Computed values

Q: What does LAK give for alpha-quartz GeO2 in P3221 (+3% biaxial strain in the (0001) plane, other dimensions held)?
A: The strain energy is 4.715 meV per atom and the mean in-plane stress σ∥ (positive = tensile) is 2.380 GPa.

Task: estimate the SevenNet-0 (machine-learned potential) result for TiIrSi in Pnma (uniaxial strain ∥ [010]: +2.4%).
Answer: strain energy 1.689 meV per atom and uniaxial stress (tension positive) 1.586 GPa

Task: estimate the PET-MAD-S 1.6 (machine-learned potential) result for KNa3Ga6 in I4mm (+3% biaxial strain in the (001) plane, other dimensions held).
Answer: strain energy 11.67 meV per atom and mean in-plane stress σ∥ (positive = tensile) 2.382 GPa

Task: estimate the GGA-PBEsol result for Na3BiO4 in Cmmm (under biaxial strain of -1.6% in the (001) plane).
Answer: strain energy 3.310 meV per atom and mean in-plane stress σ∥ (positive = tensile) -2.301 GPa

Task: estimate the PET-OMat-S (machine-learned potential) result for TiWO5 in Amm2 (under biaxial strain of +2.4% in the (001) plane).
Answer: strain energy 22.49 meV per atom and mean in-plane stress σ∥ (positive = tensile) 10.63 GPa

Task: estimate the GFN1-xTB (tight binding) result for a free-standing 2D crystal of PtSe2 (uniaxial strain of +1% in the sheet plane, transverse to the shortest primitive vector).
Answer: strain energy 0.577 meV per atom and 2D uniaxial stress σ (positive in tension) 0.463 N/m

Task: estimate the GGA-PBE result for Sn3GeSi in R3m (under biaxial strain of -3% in the (0001) plane) (remark: doubtful).
Answer: strain energy 18.09 meV per atom

Q: What does PET-MAD-S 1.6 (machine-learned potential) give for tetragonal ZrO2 (uniaxial strain ∥ [110]: -0.75%)?
A: The strain energy is 0.798 meV per atom and the uniaxial stress (tension positive) is -3.060 GPa.

Q: What does DFT-LDA give for NbSeTe in P3m1 (under biaxial strain of -2.4% in the (0001) plane) (remark: doubtful: it includes the strain energy of another functional's geometry)?
A: The strain energy is 8.497 meV per atom.

Task: estimate the non-SCC DFTB (tight binding) result for high cristobalite (SiO2) (under uniaxial strain of +2.4% in the [111] direction, other dimensions fixed).
Answer: strain energy 7.826 meV per atom and uniaxial stress (tension positive) 6.364 GPa

Q: What does PET-OMat-S (machine-learned potential) give for Mg3Zn5S7Se in P3m1 (+2% biaxial strain in the (11-20) plane, other dimensions held)?
A: The strain energy is 7.317 meV per atom and the mean in-plane stress σ∥ (positive = tensile) is 2.605 GPa.

Task: estimate the GGA-PBE result for Ge5SnN8 in Pm (-0.5% biaxial strain in the (100) plane).
Answer: strain energy 0.576 meV per atom and mean in-plane stress σ∥ (positive = tensile) -1.363 GPa

Task: estimate the PET-OMat-S (machine-learned potential) result for TaNb3Co8 in R3m (under biaxial strain of +1% in the (0001) plane).
Answer: strain energy 3.122 meV per atom and mean in-plane stress σ∥ (positive = tensile) 3.889 GPa

Q: What does PET-OMAD-S (machine-learned potential) give for Ir2B3 in C2/m (-0.75% uniaxial strain along [001])?
A: The strain energy is 0.507 meV per atom and the uniaxial stress (tension positive) is -2.150 GPa.

Task: estimate the PET-OMat-S+D3(BJ) (machine-learned potential) result for ZrS2 in P-3m1 (under biaxial strain of -1% in the (0001) plane).
Answer: strain energy 1.948 meV per atom and mean in-plane stress σ∥ (positive = tensile) -1.474 GPa

Task: estimate the rSCAN result for Ba2Si in Fm-3m (under biaxial strain of +1.5% in the (001) plane).
Answer: strain energy 3.289 meV per atom and mean in-plane stress σ∥ (positive = tensile) 0.805 GPa